Crystal	Symmetry	Case	Theory	Remark	Result
ZrSnS2Se2	-	two-dimensional structure, in-plane strain: +2.4%, biaxial	WC	-	density of states within about 0.2 eV of the Fermi energy 0.186 states/eV per atom
TiMoN2	R-3m	-	DFT-PBE	-	density of states within about 0.2 eV of the Fermi energy 0.535 states/eV per atom; mean Fermi speed 5.448 10⁵ m/s
CoRu	Pm-3m	on the lattice of CoFe	RPBE	-	density of states within about 0.2 eV of the Fermi energy 1.689 states/eV per atom; mean Fermi speed 3.215 10⁵ m/s; spin polarization ratio near the Fermi energy -48.76 %; maximum atom-resolved spin moment 1.423 μB
ordered Sn0.5Ge0.25Si0.25	Pmm2	ε_biax = +1.5% in the (100) plane	revPBE+D3(BJ)	-	density of states within about 0.2 eV of the Fermi energy 0.065 states/eV per atom
hexagonal BaVSe3	-	spin-restricted	MS2	-	density of states within about 0.2 eV of the Fermi energy 0.586 states/eV per atom
WMoTiSi3	Amm2	-	DFT-PBEsol	-	density of states within about 0.2 eV of the Fermi energy 0.159 states/eV per atom
BaYAg2O5	P4/mmm	on the lattice of BaYCu2O5	DFT-PBE	-	density of states within about 0.2 eV of the Fermi energy 0.278 states/eV per atom
Ru2Ni	P63/mmc	-	DFT-PBE	-	density of states within about 0.2 eV of the Fermi energy 1.129 states/eV per atom
Ti	Fm-3m	-	DFT (r2SCAN)	-	density of states within about 0.2 eV of the Fermi energy 1.549 states/eV per atom; mean Fermi speed 3.520 10⁵ m/s
Co2PtCu4	R3m	-3.6% (0001) biaxial strain, out-of-plane dimension fixed	DFT-PBEsol	-	density of states within about 0.2 eV of the Fermi energy 0.719 states/eV per atom; spin polarization ratio near the Fermi energy -54.51 %; maximum atom-resolved spin moment 1.642 μB; energy difference ΔE with respect to the unstrained lattice 54.00 meV per atom; mean in-plane stress (negative in compression) -22.29 GPa
AgCuAuSn	F-43m	-	DFT (r2SCAN)	doubtful	density of states within about 0.2 eV of the Fermi energy 0.223 states/eV per atom
KSrSnBiO6	F-43m	-	DFT-PBE	doubtful	density of states within about 0.2 eV of the Fermi energy 0.159 states/eV per atom
TaNi3Cu3Ga	Pmmm	ε_[100] = -1.6%, uniaxial	DFT-PBEsol	-	density of states within about 0.2 eV of the Fermi energy 1.019 states/eV per atom; energy difference ΔE with respect to the unstrained lattice 0.748 meV per atom
HfZrSnTe6	P3m1	-	DFT-PBE	-	density of states within about 0.2 eV of the Fermi energy 0.334 states/eV per atom
ordered Si0.5Ge0.5	I-4m2	-	DFT-PBE	-	density of states within about 0.2 eV of the Fermi energy 0.377 states/eV per atom; mean Fermi speed 13.24 10⁵ m/s
ZnReS4	P2/m	at 12 GPa	DFT-PBE	-	density of states within about 0.2 eV of the Fermi energy 0.443 states/eV per atom